Simulation summary

α-cristobalite SiO2(101), 4.9 Si-H nm⁻², surface O atom (bonded to Si, and to O of the adsorbate; 1.3 Å below the adsorbate-free surface's top heavy atom) beside adsorbed atomic O, coverage 0.61 per nm² by r2SCAN ΔSCF on r2SCAN+rVV10 geometries (remark: its lab check passed, but had no case like this; at best metastable, as a reacted form is lower; a bond of the surface opens) -> initial-state contribution to the O 1s core-level shift relative to the substrate peak 1.52 eV
(0001)-oriented hexagonal La2O3 with a hydroxylated surface carrying 10.0 OH sites per nm², O atom (bonded to C, and to La of the surface; accepting an H bond from O) of intact adsorbed HCOOH, coverage 0.83 per nm² by r2SCAN ΔSCF on r2SCAN+rVV10 geometries (remark: its lab check passed, but had no case like this; one of several forms of this termination; the surface is metastable, as it has a lower form; the substrate's O line converged slowly; at best metastable, as a reacted form is lower; a bond of the surface opens) -> initial-state contribution to the O 1s core-level shift relative to the substrate peak 0.85 eV